According to r2SCAN, a Ga atom (bonded to 4 O; 3.51 Å from the defect) at interstitial H (charge -1; as H on metal; nearest metals Ga at 1.6 Å, Zn at 2.4 Å, Zn at 2.4 Å, Zn at 2.8 Å and In at 3.0 Å) in reduced-density amorphous InGaZnO₄ (ρ = 5.24 g cm⁻³) (remark: such values missed their lab check; a learned potential made the glass; usually not the lowest form at this charge) has a ⁷¹Ga quadrupolar coupling constant C_Q of 23.2 MHz and a η (EFG) of 0.77. At the r2SCAN level, a Ga atom (bonded to 4 O; 3.22 Å from the defect) at interstitial H (charge +1; as a hydroxyl; nearest metals In at 2.6 Å, In at 2.8 Å, In at 2.9 Å, In at 3.0 Å and Ga at 3.1 Å) in amorphous multicomponent oxide with In, Ga and Zn cations in a mole ratio of 2:2:1 (remark: such values missed their lab check; a learned potential made the glass) shows a ⁷¹Ga quadrupolar coupling constant C_Q of -15.2 MHz and a η (EFG) of 0.35. According to r2SCAN, a Ga atom (bonded to 4 O; to 5 O without the defect; 2.27 Å from the defect) at an O vacancy (charge +2; the missing O was bonded to 4 Ga; nearest metals Ga at 2.1 Å, Ga at 2.2 Å, Ga at 2.3 Å, Ga at 2.4 Å and Ga at 3.3 Å) in amorphous Ga2O3 (remark: such values missed their lab check; a learned potential made the glass) has a ⁷¹Ga quadrupolar coupling constant C_Q of -15.7 MHz and a η (EFG) of 0.37. According to HSE06 on r2SCAN geometries, a Ga atom (bonded to 4 O at 1.81 to 1.88 Å) in amorphous multicomponent oxide with In, Ga and Zn cations in a mole ratio of 1:3:2 (no defects, quench #1) (remark: such values missed their lab check; a learned potential made the glass) has a ⁷¹Ga quadrupolar coupling constant C_Q of 12.2 MHz. At the HSE06 on r2SCAN geometries level, a Ga atom (bonded to 5 O; 3.03 Å from the defect) at interstitial H (charge +1; as a hydroxyl; nearest metals Ga at 2.5 Å, In at 2.7 Å, Zn at 2.7 Å, In at 2.9 Å and Ga at 2.9 Å) in amorphous multicomponent oxide with In, Ga and Zn cations in a mole ratio of 1:2:1 (remark: such values missed their lab check; a learned potential made the glass) shows a ⁷¹Ga quadrupolar coupling constant C_Q of 13.5 MHz. At the HSE06 on r2SCAN geometries level, a Ga atom (bonded to 4 O; 3.28 Å from the defect) at interstitial H (charge -1; as a hydroxyl; nearest metals Ga at 2.6 Å, Zn at 2.7 Å, Ga at 3.1 Å, Ga at 3.2 Å and Ga at 3.3 Å) in amorphous ternary oxide containing gallium and zinc in a mole ratio of 5 to 1 (remark: such values missed their lab check; a learned potential made the glass; metals trap two of the electrons, and in HSE06 such forms are almost never as stable as charge +1; includes a lasting rearrangement of the glass) shows a ⁷¹Ga quadrupolar coupling constant C_Q of 25.8 MHz.